Calculated properties

Task: estimate the r2SCAN+rVV10 result for a neutral S vacancy in Sc2SnS in R-3m.
Answer: change of the net moment by a vacancy 0.00 μB

Task: estimate the an optimally tuned hybrid (PBE-based, with a spin-orbit correction) result for AgMg2GaS4 in Pmn21.
Answer: calculated excess of the least direct gap over the band gap, by the optimally tuned hybrid 0.00 eV

Task: estimate the r²SCAN result for the (0 1 0) surface of mullite-type Bi2Al4O9 (on: anion).
Answer: adsorption energy of H on an anion 0.58 eV

Q: What does r²SCAN give for YCoGa5 in P4/mmm?
A: The density is 6.96 g/cm³, the energy above competing phases is -1 meV/atom, the cohesive energy is 3.74 eV/atom and the states at Fermi level is 0.26 per eV per atom.

Q: What does r2SCANh give for Nb3SiN in Cmcm?
A: The volume is 14.0 Å³/atom.

Task: estimate the r²SCAN result for MnCo3Ga2 in P4/nmm.
Answer: shear modulus 97 GPa and Young's modulus 248 GPa

Task: estimate the r²SCAN result for the (2 0 1) surface of ScCoSi in Pnma.
Answer: surface energy 1.92 J/m2

Task: estimate the r2SCAN+rVV10 result for MgO in Pm-3m.
Answer: density 3.75 g/cm³, energy above competing phases 813 meV/atom and cohesive energy 4.56 eV/atom
Measurements on MgO (Fm-3m) find a cohesive energy of 239 kcal/mol (six-coordinate structure). Measurements on MgO (periclase, Fm-3m) find a density of 3.58 g/cm³ (298 K).

Task: estimate the r²SCAN result for the helium interstitial (He_i) in orthorhombic PbZrO3.
Answer: binding energy of one added He atom -1.12 eV, volume that one added He atom takes up 7.7 Å³ and change of the cell's net moment with one He atom added 0.00 μB

Task: estimate the r²SCAN result for Ca5Ga6O14 in Cmc2_1.
Answer: net moment 0.00 μB/atom

Q: What does r²SCAN give for Bi31NiO32Se16 in P4mm?
A: The density is 9.29 g/cm³, the energy above competing phases is 19 meV/atom and the cohesive energy is 3.61 eV/atom.

Task: estimate the r²SCAN result for CuAs in P6_3/mmc.
Answer: volume 15.8 Å³/atom

Task: estimate the DD-r2SCANH with spin-orbit coupling result for skutterudite Sn3Ir2Se3 in R-3.
Answer: excess of the least direct gap over the band gap by DD-r2SCANH 0.00 eV

Task: estimate the r2SCAN+rVV10 result for Ba3SiO5 in I4/mcm.
Answer: shear modulus 43 GPa and Young's modulus 111 GPa

Q: What does DD-RSH-CAM with spin-orbit coupling give for BiSc3S6 in P2_1/m?
A: The calculated excess of the least direct gap over the band gap by DD-RSH-CAM is 0.12 eV.

Task: estimate the r²SCAN result for the (0001) surface of LiSmS2 in R-3m (remark: may be polar).
Answer: surface energy 1.20 J/m2